DFT results

Crystal & Symmetry & Method & Remark & Result \\
\hline
PbMnO(BO3) & Pnma & r2SCAN+U & - & Δa/a (%) per 1% ΔV/V 1.15; percentage b-axis strain at 1% volumetric strain 0.19; Δc/c (%) per 1% ΔV/V -0.34 \\
hexagonal CaAl2O4 & P6_3, no. 173 & r2SCAN meta-GGA & - & Δa/a (%) per 1% ΔV/V 0.23; Δc/c (%) per 1% ΔV/V 0.54 \\
gamma-TiH & P42/mmc & r2SCAN meta-GGA & - & Δa/a (%) per 1% ΔV/V 0.37; Δc/c (%) per 1% ΔV/V 0.26 \\
γ-Ti3O5 & - & r2SCAN+U & - & Δa/a (%) per 1% ΔV/V 0.37; percentage b-axis strain at 1% volumetric strain 0.34; Δc/c (%) per 1% ΔV/V 0.35 \\
monoclinic FeNiAs & Pm, no. 6 & r2SCAN meta-GGA & - & Δa/a (%) per 1% ΔV/V 0.30; percentage b-axis strain at 1% volumetric strain 0.34; Δc/c (%) per 1% ΔV/V 0.33 \\
rutile PbO2 & - & r2SCAN meta-GGA & In frozen waves, with the same functional and other k-points, the mode nearest to the one at 19 cm⁻¹ lies at 35, so that frequency is doubtful & Δa/a (%) per 1% ΔV/V 0.46; Δc/c (%) per 1% ΔV/V 0.07 \\
Na3Mg(CO3)(PO4) & P21/m & r2SCAN meta-GGA & - & Δa/a (%) per 1% ΔV/V 0.46; percentage b-axis strain at 1% volumetric strain 0.38; Δc/c (%) per 1% ΔV/V 0.15 \\
trigonal SrAl2Si2 & P-3m1, no. 164 & r2SCAN meta-GGA & - & Δa/a (%) per 1% ΔV/V 0.30; Δc/c (%) per 1% ΔV/V 0.40 \\
tetragonal Cs2KNiF6 & I4/mmm, no. 139 & r2SCAN+U & - & Δa/a (%) per 1% ΔV/V 0.32; Δc/c (%) per 1% ΔV/V 0.35 \\
monoclinic MgGa4O7 & C2/c, no. 15 & r2SCAN meta-GGA & - & Δa/a (%) per 1% ΔV/V 0.45; percentage b-axis strain at 1% volumetric strain 0.29; Δc/c (%) per 1% ΔV/V 0.27 \\
monoclinic ordered GeTe0.5S0.5 & P2_1/m, no. 11 & r2SCAN meta-GGA & - & Δa/a (%) per 1% ΔV/V 0.27; percentage b-axis strain at 1% volumetric strain -0.01; Δc/c (%) per 1% ΔV/V 0.71 \\
monoclinic NiPSe3 & C2/m, no. 12 & r2SCAN+rVV10 & - & Δa/a (%) per 1% ΔV/V 0.14; percentage b-axis strain at 1% volumetric strain 0.13; Δc/c (%) per 1% ΔV/V 0.69 \\
Y2VO5 & C2/c & r2SCAN+U & - & Δa/a (%) per 1% ΔV/V 0.14; percentage b-axis strain at 1% volumetric strain 0.46; Δc/c (%) per 1% ΔV/V 0.39 \\
rhombohedral ordered Sn0.125Ge0.875Te & R3m, no. 160 & r2SCAN+rVV10 & - & Δa/a (%) per 1% ΔV/V 0.17; Δc/c (%) per 1% ΔV/V 0.67 \\
Sr2GaNbO6 & I4/m & r2SCAN meta-GGA & - & Δa/a (%) per 1% ΔV/V 0.35; Δc/c (%) per 1% ΔV/V 0.29 \\
orthorhombic TlCdCl3 & Pnma, no. 62 & r2SCAN+rVV10 & - & Δa/a (%) per 1% ΔV/V 0.49; percentage b-axis strain at 1% volumetric strain 0.22; Δc/c (%) per 1% ΔV/V 0.29 \\